Calculated properties

crystal, space group, functional, remark, result
NaAgIn2Se3Te, P1, SevenNet-l3i5 (machine-learned potential), -, shear modulus (Hill average) 8.77 GPa; Young's modulus (Hill average) 23.73 GPa; highest zone-centre vibration of the computed cell 197.0 cm⁻¹; Poisson's ratio (Hill average) 0.353; longitudinal speed of sound in a polycrystal 2.857 km/s; transverse speed of sound in a polycrystal 1.362 km/s
RbZn4P2As, P4/mmm, PBEsol, -, shear modulus (Hill average) 22.28 GPa; Young's modulus (Hill average) 56.43 GPa; elastic constant C11 109.5 GPa; elastic constant C12 13.75 GPa; elastic constant C13 18.56 GPa
Sr2AuN, R-3m, PBEsol, -, shear modulus (Hill average) 25.26 GPa; Young's modulus (Hill average) 64.59 GPa; elastic constant C11 79.57 GPa; elastic constant C12 28.82 GPa; elastic constant C13 32.98 GPa
AgCuGa4, P4/mmm, MACE-MPA-0 (machine-learned potential), -, shear modulus (Hill average) 15.63 GPa; Young's modulus (Hill average) 43.21 GPa; elastic constant C11 84.27 GPa; elastic constant C12 42.44 GPa; elastic constant C13 54.84 GPa; elastic constant C33 78.22 GPa
Y2Se3, C2/m, PET-OMat-S (machine-learned potential), -, shear modulus (Hill average) 26.45 GPa; Young's modulus (Hill average) 65.09 GPa; Poisson's ratio (Hill average) 0.231; longitudinal speed of sound in a polycrystal 3.997 km/s; transverse speed of sound in a polycrystal 2.365 km/s; elastic Debye temperature 253.5 K
Lu2ScZrP4, P2/m, PET-OMAD-S (machine-learned potential), -, shear modulus (Hill average) 52.93 GPa; Young's modulus (Hill average) 134.4 GPa; Poisson's ratio (Hill average) 0.269; longitudinal speed of sound in a polycrystal 5.013 km/s; transverse speed of sound in a polycrystal 2.817 km/s; elastic Debye temperature 349.8 K
La2CdCu, Amm2, PET-OMat-S (machine-learned potential), -, shear modulus (Hill average) 12.87 GPa; Young's modulus (Hill average) 35.02 GPa; Poisson's ratio (Hill average) 0.361; longitudinal speed of sound in a polycrystal 2.963 km/s; transverse speed of sound in a polycrystal 1.382 km/s; elastic Debye temperature 152.6 K
Al3NbO7, Cmcm, SevenNet-l3i5 (machine-learned potential), -, shear modulus (Hill average) 48.52 GPa; Young's modulus (Hill average) 123.4 GPa; Poisson's ratio (Hill average) 0.272; longitudinal speed of sound in a polycrystal 6.782 km/s; transverse speed of sound in a polycrystal 3.798 km/s; elastic Debye temperature 537.6 K
KLaSrF6, P3, PET-MAD-S 1.6 (machine-learned potential), doubtful, shear modulus (Hill average) 31.33 GPa; Young's modulus (Hill average) 81.78 GPa; elastic constant C11 107.5 GPa; elastic constant C12 50.66 GPa; elastic constant C13 46.58 GPa; elastic constant C33 127.9 GPa
Zn2Cd2Se3Te, Pm, PBEsol, -, shear modulus (Hill average) 18.48 GPa; Young's modulus (Hill average) 49.55 GPa; Poisson's ratio (Hill average) 0.341; longitudinal speed of sound in a polycrystal 3.684 km/s; transverse speed of sound in a polycrystal 1.811 km/s; elastic Debye temperature 203.0 K
Ba2Al2Se5, P-3m1, optB88-vdW, -, shear modulus (Hill average) 7.73 GPa; Young's modulus (Hill average) 21.79 GPa; elastic constant C11 38.83 GPa; elastic constant C12 37.64 GPa; elastic constant C13 34.57 GPa
La3Ga, I4/mmm, PET-OMAD-S (machine-learned potential), -, shear modulus (Hill average) 16.60 GPa; Young's modulus (Hill average) 43.99 GPa; elastic constant C11 63.75 GPa; elastic constant C12 39.57 GPa; elastic constant C13 27.21 GPa; elastic constant C33 63.68 GPa